First-principles data

## amorphous HfO2 with 6.7 OH per nm², reaction MoCl5 → MoCl4* + Cl* at a full inhibitor layer of ethanol (bound by EtOH + OH* → C2H5O* + H2O; 5.9 per nm²), less one molecule per cell,, 1.19 nm² cell, gas at 10 Pa
transition-state theory on optB88-vdW//r²SCAN+rVV10 results
remark: not checked against measurements; its electronic state is in doubt; one patch of a glass that a learned potential made; with estimated vibrations
log10 k<sub>fwd</sub> (k<sub>fwd</sub> in s⁻¹, adsorbed reactant) at 400 °C: -2.5

## clean (111) facet of Cu, reaction Hf(NMe2)4 → Hf(NMe2)3* + NMe2* (Hf(NMe2)4 = tetrakis(dimethylamido)hafnium) at a full inhibitor layer of pyrrole (bound by pyrrole → C4H4N* + ½ H2; 4.0 per nm²), 1.48 nm² supercell, gas pressure 10 Pa
transition-state theory on rev-vdW-DF2//r²SCAN+rVV10 results
remark: not checked against measurements; the inhibitors move aside, over an unknown barrier; with estimated vibrations
log10 k<sub>fwd</sub> (k<sub>fwd</sub> in s⁻¹, adsorbed reactant) at 250 °C: 0.3

## bare TiN(100) slab, reaction Ru(EtCp)(dmpd) → Ru(EtCp)* + dmpd* (Ru(EtCp)(dmpd) = (2,4-dimethylpentadienyl)(ethylcyclopentadienyl)ruthenium) at a full inhibitor layer of butanal (bound by butanal → C4H7O* + ½ H2; 5.6 per nm²), 1.78 nm² supercell, gas pressure 10 Pa
transition-state theory on optB88-vdW//r²SCAN+rVV10 results
remark: not checked against measurements; a surface atom is drawn up, over an unknown barrier; from a constrained structure, not a true saddle; the inhibitors move aside, over an unknown barrier; with estimated vibrations
log10 k<sub>fwd</sub> (k<sub>fwd</sub> in s⁻¹, adsorbed reactant) at 250 °C: -58.6

## clean (111) facet of Pt, reaction RuCpEt(CO)2 → Ru(C5H5)(CO)2* + Et* (RuCpEt(CO)2 = dicarbonyl(cyclopentadienyl)(ethyl)ruthenium), 1.07 nm² supercell, gas pressure 10 Pa
transition-state theory on optB88-vdW//r²SCAN+rVV10 results
remark: r2SCAN+rVV10 missed its lab check on sticking probabilities; a lower path may exist; its electronic state is in doubt; with estimated vibrations
log10 k<sub>fwd</sub> (k<sub>fwd</sub> in s⁻¹, adsorbed reactant) at 250 °C: 3.2